Simulation summary

[r2SCAN+U] KCoPO4·H2O in #7: shear modulus = 26.1 GPa, Young's modulus = 67.3 GPa, Poisson ratio = 0.29, density = 3.18 g/cm³, hydrostatic bulk modulus = 51.7 GPa, universal anisotropy index = 0.96
[r2SCAN] YbSi2 in #191: shear modulus = 39.8 GPa, Young's modulus = 103 GPa, Poisson ratio = 0.29, density = 6.95 g/cm³, hydrostatic bulk modulus = 75.1 GPa, universal anisotropy index = 1.8 [observed: density = 7.54 g/cm³ (hexagonal)]
[r2SCAN] Rb2Sb2OF10 in #14: shear modulus = 8.3 GPa, Young's modulus = 21.1 GPa, Poisson ratio = 0.27, density = 4.09 g/cm³, hydrostatic bulk modulus = 15.0 GPa, universal anisotropy index = 1.2
[r2SCAN+rVV10] ZnAl2Te4 in #227: shear modulus = 27.8 GPa, Young's modulus = 71.9 GPa, Poisson ratio = 0.29, density = 5.50 g/cm³, hydrostatic bulk modulus = 57.5 GPa, universal anisotropy index = 1.3 [observed: ZnAl2Te4 (chalcopyrite type, I-4): density = 4.965 g/cm³ (calculated from X-ray cell)]
[r2SCAN] SrNiSn in #12: shear modulus = 23.4 GPa, Young's modulus = 58.9 GPa, Poisson ratio = 0.26, density = 5.84 g/cm³, hydrostatic bulk modulus = 38.5 GPa, universal anisotropy index = 1.6
[r2SCAN] Ca2InTaO6 in C2/m: shear modulus = 78.8 GPa, Young's modulus = 204 GPa, Poisson ratio = 0.30, density = 6.19 g/cm³, hydrostatic bulk modulus = 166 GPa, universal anisotropy index = 0.16
[r2SCAN+rVV10] Ba2AuP3 in #14: shear modulus = 30.6 GPa, Young's modulus = 77.9 GPa, Poisson ratio = 0.27, density = 6.11 g/cm³, hydrostatic bulk modulus = 55.2 GPa, universal anisotropy index = 0.26
[r2SCAN] ZrTaIr2 in #38: shear modulus = 75.1 GPa, Young's modulus = 204 GPa, Poisson ratio = 0.36, density = 15.8 g/cm³, hydrostatic bulk modulus = 231 GPa, universal anisotropy index = 2.6
[r2SCAN] VP4 in #15: shear modulus = 61.7 GPa, Young's modulus = 148 GPa, Poisson ratio = 0.20, density = 3.51 g/cm³, hydrostatic bulk modulus = 78.3 GPa, universal anisotropy index = 3.0
[r2SCAN] ScPd4Sn in #12: shear modulus = 34.4 GPa, Young's modulus = 95.6 GPa, Poisson ratio = 0.39, density = 9.89 g/cm³, hydrostatic bulk modulus = 146 GPa, universal anisotropy index = 2.2
[r2SCAN] Y2Pd3AuSi4 in P-4m2: shear modulus = 57.8 GPa, Young's modulus = 152 GPa, Poisson ratio = 0.32, density = 7.75 g/cm³, hydrostatic bulk modulus = 137 GPa, universal anisotropy index = 0.26
[r2SCAN] V3GeC in #63: shear modulus = 105 GPa, Young's modulus = 270 GPa, Poisson ratio = 0.29, density = 6.63 g/cm³, hydrostatic bulk modulus = 208 GPa, universal anisotropy index = 0.81
[r2SCAN+rVV10] (H3O)2SiF6·2H2O in #14: shear modulus = 6.9 GPa, Young's modulus = 18.5 GPa, Poisson ratio = 0.33, density = 2.05 g/cm³, hydrostatic bulk modulus = 16.8 GPa, universal anisotropy index = 4.3
[r2SCAN] Co3Sn2Se2 in #166: shear modulus = 52.7 GPa, Young's modulus = 135 GPa, Poisson ratio = 0.28, density = 8.22 g/cm³, hydrostatic bulk modulus = 102 GPa, universal anisotropy index = 0.37
[r2SCAN] Ag2P7 in #12: shear modulus = 35.8 GPa, Young's modulus = 89.7 GPa, Poisson ratio = 0.25, density = 3.91 g/cm³, hydrostatic bulk modulus = 58.9 GPa, universal anisotropy index = 0.47
[r2SCAN] Hf2Co2Zn in #71: shear modulus = 59.1 GPa, Young's modulus = 157 GPa, Poisson ratio = 0.33, density = 11.6 g/cm³, hydrostatic bulk modulus = 155 GPa, universal anisotropy index = 0.43